formula, symmetry, theory, linear coefficient of the valence edge's spin splitting in r2SCAN [eV Å], valley splitting of the valence edge in r2SCAN [meV]
BiInSe2I, R3m, r2SCAN with spin-orbit coupling, 0.64, 0.000